{"compound": "ordered Cs1.5Rb0.5ZnGe", "space_group": "Pm", "method": "r²SCAN", "magnitude of e²qQ/h at the Zn site [MHz]": 41.4, "highest Zn NQR frequency [MHz]": 12.2}
{"compound": "CaNi4B4", "space_group": "P42/n", "method": "r²SCAN", "magnitude of e²qQ/h at the Ni site [MHz]": 7.02, "highest Ni NQR frequency [MHz]": 3.95, "zz component of the B electric-field-gradient tensor in its principal axis system [×10²¹ V/m²]": 1.36, "electric field gradient asymmetry η at the boron nucleus": 0.20, "magnitude of e²qQ/h at the B site [MHz]": 1.33, "highest B NQR frequency [MHz]": 0.670}